DFT results

| Formula | Symmetry | System | Theory | Remark | ε(0/+2) − Ev [eV] | dε(+2/0)/dP, referenced to the VBM [meV/GPa] | d[EC − ε(+2/0)]/dP [meV/GPa] |
|---|---|---|---|---|---|---|---|
| HfO₂ (hafnium dioxide) | #29 | hydrogen interstitial complexed with tantalum at the hafnium position, global-minimum configuration found for each charge state | DD-r²SCAN | the pair may not be bound; not checked against measurements | 4.17 | 2 | 10 |